Simulation summary

reaction NO* → N* + O* on Si/Ti-terminated C54-TiSi2(131) (axes a < b < c) by rev-vdW-DF2 -> N-O bond length in the transition state (breaking bond) 1.75 angstrom, imaginary frequency of the transition state (magnitude, rigid slab) 559 cm⁻¹, net atomic Bader charges summed over the adsorbate in the transition state -2.01 e, ZPE correction to E_a,fwd -0.04 eV
Q³ α-cristobalite SiO2(101) surface (4.9 SiOH nm⁻²), band of the rock of CH3 bonded to Si (mixed with the antisymmetric Si-C stretch of CH3 bonded to Si; the 2nd highest in wavenumber of 3 such; 2 modes per cell) at the reacting site before the step O-SiMe3* + AlMe2(OiPr) → O-AlMe(OiPr)* + SiMe4 (earlier: SiMe3(NMe2) binds at O-H and loses NMe2 as HNMe2), 1.6 nm² surface cell by PBEsol (remark: such values missed their lab check in r2SCAN+rVV10) -> ω_harm (intensity-weighted mean) 740 cm⁻¹
amorphous oxide of In and Ga in the atomic ratio 1:5, O atom (neighbours Ga at 1.84 Å (which has 4 O), Ga at 1.89 Å (4 O), Ga at 1.95 Å (5 O); 2.39 Å from the defect) at an O vacancy holding one H (charge +1; as H on metal; the missing O was bonded to 4 Ga; nearest metals Ga at 1.9 Å, Ga at 2.2 Å, Ga at 2.3 Å, Ga at 2.5 Å and Ga at 3.3 Å) by r2SCAN (remark: not checked against measurements; a learned potential made the glass; without the cell's charged background, about 0.2 eV higher per unit of positive charge; with the core hole its sign may differ) -> initial-state ΔBE(O 1s) vs. the O mean in the defect-free film 0.54 eV, initial-state ΔBE(O 1s) vs. the same atom without the defect 0.68 eV
aqueous [Ce(C2H4O7P2)(H2O)4]⁻, roughly pentagonal bipyramidal, doublet, ligand bound by 3 phosphoryl O, protonated at alcohol O; ligand, in any protonation state: 1-hydroxyethane-1,1-diphosphonate by ωB97M-V/SMD//B3LYP-D4 with 12 explicit outer waters -> combined IAO charge of all outer-sphere H2O molecules -0.30 e
amorphous oxide of In and Ga in the atomic ratio 1:2, O atom (neighbours Ga at 1.87 Å (which has 5 O), In at 2.15 Å (6 O), Ga at 2.17 Å (5 O), In at 2.23 Å (5 O); 2.48 Å from the defect) at interstitial H (charge -1; as H on metal; nearest metals In at 1.8 Å, In at 2.0 Å, Ga at 2.7 Å, Ga at 2.9 Å and Ga at 3.0 Å) by r2SCAN ΔSCF (remark: not checked against measurements; a learned potential made the glass; usually not the lowest form at this charge; without the cell's charged background, about 0.2 eV higher per unit of positive charge) -> O 1s core-level binding energy shift relative to the O average in the defect-free film -0.98 eV
homogeneous gas-phase protolytic reaction between Sn(CH3)4 and CH3OH producing Sn(CH3O)(CH3)3 and CH4 by CCSD(T)//ωB97X-D3(BJ) -> enthalpy change of the reaction at 298 K -54.1 kJ/mol
the first transition state in the aqueous cleavage of the Si-O bond of SiF-O at a corner of the prism Si6O9, on the edge between its two triangles, whose other corners bear H (a cluster model of SiO2) by OH⁻, 3 further explicit waters, etchant at 1 mol/L, associative path; at this point: Si-O forms and H transfer by B3LYP-D4/C-PCM -> Si-O bond distance (bond to the leaving group) 1.621 angstrom, imaginary-mode frequency ν_i (magnitude) 74 cm⁻¹, Si-O distance (forming bond) 2.636 angstrom, angle between the incoming and leaving groups at the reaction center 78 deg
otherwise clean GaP(110), reaction Cl* → Cl(g) (desorption of a radical) at a surface Ga atom, a neighbouring P bears nothing, 1.25 nm² cell by HSE06-D3(BJ)//r2SCAN+rVV10 (remark: not checked against measurements) -> desorption energy (E_des) 2.51 eV
gaseous CH2FCH=CH2, name: 3-fluoropropene by binary-encounter-Bethe (BEB) theory on G0W0 levels//ωB97X-D3(BJ) (remark: this method missed its lab check) -> peak electron-impact TICS 8.64 Å²
amorphous oxide of In and Zn in the atomic ratio 1:1, O atom (bonded to 3 In and 1 Zn; 3.71 Å from the defect) at interstitial H (charge +1; as a hydroxyl; nearest metals Zn at 2.2 Å, In at 2.6 Å, In at 2.7 Å, In at 2.7 Å and In at 2.9 Å) by r2SCAN (remark: such values missed their lab check; a learned potential made the glass) -> ¹⁷O NMR quadrupolar coupling parameter C_Q -2.15 MHz, asymmetry parameter of the nuclear quadrupole interaction 0.47
amorphous oxide of In and Ga in the atomic ratio 2:1, Ga atom (bonded to 5 O at 1.87 to 2.25 Å), undefected host, quenched structure no. 3 by r2SCAN with semicore states (remark: such values missed their lab check; a learned potential made the glass) -> ⁷¹Ga quadrupolar coupling constant C_Q 16.7 MHz
dissociation of adsorbed H2O into adsorbed OH and H on O-precovered Ir(211) (9.1 O atoms per nm²), supercell area of 1.09 nm² by r2SCAN+rVV10//rev-vdW-DF2 (remark: not checked against measurements; the layer rearranges into a lower form than its reference; the layer rearranges into a higher form than its reference, and a lower one may exist; the layer has a lower arrangement that the search missed; the search may have missed a lower arrangement of the layer) -> reaction energy E_rxn, non-interacting separate adsorbates 0.65 eV
tantalum (Im-3m), substitutional Re on the Ta site at the 1/2⟨111⟩ screw dislocation, 1/2⟨111⟩ dislocation, line along ⟨111⟩, one defect every 8.5 Å along the dislocation by PBEsol -> nearest-neighbor distance of Re in the bulk 2.78 angstrom, Löwdin atomic charge on Re (bulk) 0.18 e
wurtzite gallium nitride (P63mc), In_Ga-Be_Ga, charge 0, spin 1/2, about C1 symmetry, nucleus: In with 4 N at 2.10 to 2.12 Å, part of the defect, 3.82 Å from the atom with the most spin by DD-PBE0 on HSE06 geometries (remark: the isotropic part lacks core polarization) -> indium-115 isotropic HFC constant -3.75 MHz, anisotropic ¹¹⁵In hyperfine interaction constant b (A∥ = a + 2b) 0.31 MHz
missing O atom with 2 H atoms added, near the boundary of amorphous HfO2 on amorphous InGa3Zn2O8, within non-crystalline InGa3Zn2O8, 1.4 Å from interface no. 1 by HISS (remark: one site in one model; shallow levels aren't counted; the passivant doesn't stay bonded at the defect; includes a wider rearrangement of the stack) -> charge state stable throughout the band gap of amorphous InGa3Zn2O8 4 e
monoclinic zirconia (P21/c), Sc_Zr-Sc_Zr, charge -1, spin 1/2, about C1 symmetry, nucleus: O with 2 Sc at 2.15 to 2.19 Å and 1 Zr at 2.24 Å, with the most spin by PBEsol on HSE06 geometries (remark: this charge is never the stable one) -> isotropic part of the ¹⁷O hyperfine tensor -20.1 MHz, ¹⁷O dipolar hyperfine coupling T (A∥ = a_iso + 2T) -86.1 MHz, quadrupolar coupling constant χ of oxygen-17 -9.80 MHz, Voronoi spin population of the atom 0.601 electrons